[HSE06 hybrid DFT] monoclinic YScSe2O6F2 [Pm]: density = 3.784 g/cm³, mean distance to the nearest neighbour = 1.834 Å, lattice constant a = 4.266 Å, lattice constant b = 6.843 Å, lattice constant c = 6.423 Å, β of the conventional cell = 94.85 °
[HSE06 hybrid DFT] monoclinic SrWO4 [C2/c], Ge_W, 1 in 4: theoretical widest gap near the Fermi level = 3.630 eV, theoretical gap between filled and empty levels = 1.724 eV, net spin moment of the cell = 2 μB, largest spin moment on one atom = 0.678 μB
[r2SCAN meta-GGA] Hf2TiCrN4 [I-4m2], (100) surface, 10.9 Å film (remark: doubtful): net moment = 0.35 μB per atom
[BEEF-vdW] tetragonal LaIrPdAs2 [P4/nmm], Sr_La, 1 in 8: density of states within about 0.4 eV of the Fermi level = 0.508 states/eV per atom
[r2SCAN meta-GGA] orthorhombic Hf2Co5B4 [Fmmm], Ru_Co (site 1 of 3), 1 in 15: lattice constant a = 4.861 Å, lattice constant b = 8.870 Å, lattice constant c = 10.66 Å, mean distance from the doped site to its 4 nearest neighbours = 2.040 Å, change in volume per atom = 2.054 %
[DFT (PBEsol)] Hf3IrAu2Al3 [P31m], neutral Ir-on-Al antisite, 27-atom cell: density of states within about 0.4 eV of the Fermi level = 0.599 states/eV per atom
[r2SCAN meta-GGA] rhombohedral La6IrCo(10-10) surface [R-3], 5.9 Å film: theoretical band gap = 0.00 eV
[optPBE-vdW] orthorhombic Mn2CoB2 [Cmmm], Ni_Co, 1 in 6 (remark: doubtful: it includes the strain energy of another functional's geometry): substitution energy = 0.13 eV
[DFT (PBEsol)] TiNbMoGa [P4mm], neutral Nb-on-Ti antisite, 32-atom cell: density of states within about 0.4 eV of the Fermi level = 0.529 states/eV per atom
[DFT (PBEsol)] monoclinic FeSeO(010) surface [P21/c], 10.3 Å film: surface energy = 1.55 J/m²
[SevenNet-l3i5 (machine-learned potential)] tetragonal PdAuAgIn(100) surface [I-4m2], 6.2 Å film: surface energy = 0.84 J/m²
[DFT (PBEsol)] hexagonal Sc2Al [P63/mmc], Zn_Al, 1 in 12: density of states within about 0.4 eV of the Fermi level = 1.094 states/eV per atom